DFT results

Q: What does r2SCAN give for an Al_Zn center in schafarzikite-type ZnSb2O4 (1 in every 4 substituted)?
A: The substitutional energy is -2.77 eV.

Task: estimate the optB88-vdW result for Ta substituting for Zr in ZrVN2 (space group P-3m1) (under -4.5% of biaxial strain in the (0001) plane (on the ordered crystal's own axes), 1 in 9) (remark: doubtful: it includes the strain energy of another functional's geometry).
Answer: substitutional energy 0.20 eV

Q: What does LDA give for a Se_P center (5-fold site) in AgP2 (space group P21/c, no. 14) (1 in every 16 substituted) (remark: doubtful: it includes the strain energy of another functional's geometry)?
A: The substitutional energy is 0.82 eV.

Q: What does PBE give for C substituting for Ge (site 1 of 2) in Ge2STe (space group Cm) (1 in 18) (remark: doubtful: it includes the strain energy of another functional's geometry)?
A: The substitutional energy is 4.16 eV.

Task: estimate the r2SCAN result for a Ta_Ti center (site 1 of 2) in ordered Hf0.25Zr0.25Ti0.5S2 (space group Pm, no. 6) (1 in every 4 substituted) (remark: doubtful: it includes the strain energy of another functional's geometry).
Answer: substitutional energy 1.12 eV

Q: What does PET-OMat-S (machine-learned potential) give for Sb substituting for Te (next to 1 Ti and 2 V) in a sheet of TiVTe4 (1 in 24)?
A: The substitutional energy is 1.07 eV.

Task: estimate the PBE+D3(BJ) result for a Br_S center in ZnS (space group R3m, no. 160) (biaxial ε∥ = -1% on (111), doping level 1/16) (remark: doubtful: it includes the strain energy of another functional's geometry).
Answer: substitutional energy 2.24 eV

Q: What does PET-OMat-S+D3(BJ) (machine-learned potential) give for a Zn_Ga center in ordered In0.5Ga0.25Al0.25Sb (space group Pmm2, no. 25) (1 in every 4 substituted)?
A: The substitutional energy is 0.29 eV.

Task: estimate the RPBE result for an Al_Ge center (site 1 of 3) in ordered Ge0.375Si0.625 (space group P1, no. 1) (1 in every 12 substituted) (remark: doubtful: it includes the strain energy of another functional's geometry).
Answer: substitutional energy 0.58 eV

Q: What does PBE+D3(BJ) give for a N_S center (site 3 of 3) in ordered W0.5Mo0.5S1.5Te0.5 (space group P3m1, no. 156) (1 in every 12 substituted)?
A: The substitutional energy is 1.72 eV.

Q: What does SevenNet-l3i5 (machine-learned potential) give for a F_O center in La2O3 (space group P6/mmm, no. 191) (1 in every 18 substituted)?
A: The substitutional energy is -1.07 eV.

Q: What does r2SCAN give for a Cl_S center in pyrite-type OsS2 (1 in every 32 substituted)?
A: The substitutional energy is 1.29 eV.